Simulation summary

ordered Zr$_{0.5}$Hf$_{0.5}$PCl, two-dimensional crystal by r2SCAN (remark: doubtful) → ionization potential 7.02 eV
ordered SnS$_{1.5}$Se$_{0.5}$, two-dimensional crystal, +1.5% uniaxial strain along a shortest lattice vector by r2SCAN → ionization potential 6.65 eV
Bi$_2$SeTe$_2$, two-dimensional crystal by HSEsol (remark: doubtful) → ionization potential 5.89 eV
Bi$_2$MnS$_4$, two-dimensional crystal by HSE06 → ionization potential 6.23 eV